First-principles data

Task: estimate the DFT (r2SCAN) result for GeRuSiO6 in P-31m.
Answer: ρ 6.21 g/cc, E_hull (compound itself excluded from the hull) 225 meV per atom and crystal binding energy relative to isolated atoms 5.33 eV atom⁻¹

Q: What does r²SCAN+U give for rhombohedral Ti3BaO7 in R-3m?
A: The ρ is 5.09 g/cc.
When Ti3BaO7 (phase not stated) is measured, the density is 4.7 g/cm³ (pycnometric).